We ran HSE06 on a defect pair of a substitutional carbon impurity at the oxygen site and a substitutional calcium impurity at the hafnium site (C(O)–Ca(Hf)) in monoclinic HfO2 in P2_1/c (charge 0, spin 1, on the O site with 3 Hf at a mean 2.08 Å, about C1 symmetry, nucleus: O with 1 C at 1.33 Å, 2 Hf at 2.11 to 2.80 Å and 1 Ca at 2.25 Å, 1.33 Å from the atom with the most spin) and found that its isotropic ¹⁷O hyperfine coupling a is -12.8 MHz, its axial ¹⁷O hyperfine coupling b (A∥ = a + 2b) is 11.7 MHz, its quadrupole coupling eQVzz/h of ¹⁷O is -6.23 MHz, its field-gradient asymmetry η is 0.22, its net spin on the atom (in its Voronoi cell) is 0.272 electrons and its net s spin on the atom (in its PAW sphere) is 0.004 electrons. We ran DD-PBE0 on HSE06 geometries on La on Al's site next to interstitial O in alpha-Al2O3 in R-3c (charge +2, spin 1, about C1 symmetry, nucleus: O with 3 Al at 1.85 to 1.95 Å and 1 La at 2.54 Å, 6.03 Å from the atom with the most spin) and found that its isotropic ¹⁷O hyperfine coupling a is -7.54 MHz, its axial ¹⁷O hyperfine coupling b (A∥ = a + 2b) is -4.11 MHz, its quadrupole coupling eQVzz/h of ¹⁷O is 2.50 MHz and its net spin on the atom (in its Voronoi cell) is 0.049 electrons.